Ta3NbO10 (space group Cm), -0.8% biaxial strain in the (001) plane; evGW@r2SCAN; calculated band gap: 4.07 eV